{"formula": "TaNb₃As₂Bi₂", "sg": "No. 8", "xc": "DFT-PBEsol", "average of the 6 shortest interatomic distances from the Bi site [Å]": 2.879}
{"formula": "Ge₂Bi₂Te₅", "sg": "No. 8", "xc": "DFT-PBE", "average of the 6 shortest interatomic distances from the Bi site [Å]": 3.161}
{"formula": "BiTaAl₂O₈", "sg": "No. 3", "xc": "DFT (r2SCAN)", "average of the 6 shortest interatomic distances from the Bi site [Å]": 2.111}
{"formula": "BiScCaTe₂Se₂", "sg": "No. 10", "xc": "DFT-PBEsol", "average of the 6 shortest interatomic distances from the Bi site [Å]": 2.988}